[binary-encounter-Bethe (BEB) theory on Hartree-Fock orbitals with an ωB97M-V threshold] gaseous YCl3(OMe2), name: trichloro(dimethyl ether)yttrium (remark: not checked against measurements; Hartree-Fock's electronic state may differ from DFT's): Maxwellian EII rate coefficient at kT_e = 2 eV = 3.3e-16 m³/s, Maxwellian EII rate coefficient at kT_e = 3 eV = 3.3e-15 m³/s, Maxwellian EII rate coefficient at kT_e = 5 eV = 2.4e-14 m³/s, Maxwellian EII rate coefficient at kT_e = 10 eV = 1.3e-13 m³/s